Calculated properties

With r2SCAN, we obtain for a neutral Sn-on-Mn antisite in TiMnIrSn in F-43m (32-atom cell) a mean outward shift of the defect site's first shell of neighbours of 0.088 Å and a largest shift of a host atom of 0.116 Å.

With r2SCAN, we obtain for the neutral Heᵢ defect in Ga₅InSr₅ in No. 187 (33-atom supercell, referenced to the pure elements) (remark: doubtful: it includes the strain energy of another functional's geometry) a formation energy of 1.3 eV.

With r2SCAN, we obtain for a (100) slab of Au₄GaHf (film thickness ca. 7 Å, Miller indices {110} in the underlying tetragonal lattice, Ag substitution at the outermost Au positions) a density of states within about 0.2 eV of the Fermi level of 0.502 states/eV per atom.

With rMS-RPBEl, we obtain for CaRh3GaGe in P-6m2 a density of states within about 0.4 eV of the Fermi level of 0.472 states/eV per atom.

Calculations on the Sn_Se defect in hexagonal SeZn (1 out of 18) with optPBE-vdW (remark: doubtful: the moment doesn't fit the electron count, so bands are partly filled on this k-mesh) yield a net spin moment of the cell of 1.784 μB and a largest spin moment on one atom of 0.430 μB.

Calculations on BeTe in No. 216 with RS-DDH yield a calculated widest gap near the Fermi level of 2.816 eV and a calculated gap between filled and empty levels of 2.816 eV. As measured, it has a band gap of 2.8 eV (zinc blende, 300 K, indirect, optical reflection).

Calculations on IrRu₃ in No. 194 with PBEsol yield a formation energy of -0.1 eV/atom.

With PBEsol, we obtain for ScPd2AgGa2 in P-3m1 a volume of 16 Å³/atom.